DFT results

| Crystal | Method | Barrier strain magnitude [%] |
|---|---|---|
| GaInP$_{2}$ on +0.9%-strained GaAs (cation first) | DFT (PBEsol) | 0.936 |